DFT results

HfSe2/HfSeS vdW heterojunction by r2SCAN+rVV10 with HSE06 band edges → conduction band offset of HfSe2 with respect to HfSeS -0.019 eV
ScAl3(110) (Pm-3m) on ZrO2(110) (Pca2_1) by r2SCAN+rVV10 with HSE06 band edges (remark: this method failed a lab check: a barrier's change between two metals on one substrate) → ΦBn 1.25 eV, ΦBp 4.25 eV
Ta0.6Si0.4O2.3 on a 4H-SiC substrate by dielectric-dependent PBE0 (remark: a learned potential made the glass) → computed Eg of the dielectric 6.378 eV
In2Se3-oct/PtO2 vdW heterojunction by HSE06 with r2SCAN's spin-orbit shift → computed bandgap of PtO2 3.429 eV, computed bandgap of In2Se3-oct 1.504 eV
Sc0.8Nd0.2O1.29N0.14 on a 4H-SiC substrate by dielectric-dependent PBE0 (remark: a learned potential made the glass; 4f levels left out) → computed Eg of the dielectric 4.786 eV
W0.25Mo0.75Se2/WTeS vdW heterojunction by r2SCAN+rVV10 with HSE06 band edges (remark: this method failed a lab check: barrier for holes) → valence band offset of WTeS with respect to W0.25Mo0.75Se2 -0.487 eV
crystalline Mo3HfN4/HfO2 stack, with 7 O/nm² at the interface by r2SCAN with HSE06 band edges (remark: a learned potential made the glass; doubtful) → ΦBp 2.576 eV
YCuS2(100) (Pnma) covered by Zr(10-11) (P6_3/mmc) by r2SCAN+rVV10 → shortest nearest-neighbour distance across the interface 2.56 Å, interface dipole -0.26 eV
FeCo(110) (Pm-3m) covered by V3Sb(110) (Pm-3n) by r2SCAN+rVV10 → interfacial work of separation 4.98 J/m², shortest nearest-neighbour distance across the interface 2.27 Å, contact potential difference Φ(V3Sb) − Φ(FeCo) -1.16 eV
ZnSe(100) (F-43m) deposited on GaP(100) (F-43m), lattice match 2 by r2SCAN+rVV10 with dielectric-dependent hybrid r2SCAN band edges → valence band offset of ZnSe with respect to GaP -0.31 eV
CoAl(110) on Ti-ended Ti5Si3(0001) (Mn5Si3 structure) by r2SCAN+rVV10 → interfacial work of separation 3.00 J/m², Wad (capped at 2γ_metal) 3.00 J/m², contact angle 83 deg, equilibrium interface separation deq 1.75 Å
Sr3Ti2O7(001) (I4/mmm) deposited on ZnAs2(100) (P2_1/c) by r2SCAN+rVV10 with HSE06 band edges → valence band offset of Sr3Ti2O7 with respect to ZnAs2 -2.73 eV, conduction band offset of Sr3Ti2O7 with respect to ZnAs2 -0.16 eV